## Fe1 Mn3 (100) surface (Immm, orthorhombic)
r2SCAN results
surface energy γ: 1.81 J m⁻²

## cubic Ba2BiSbO6 (210) surface
r2SCAN results
surface energy γ: 0.90 J m⁻²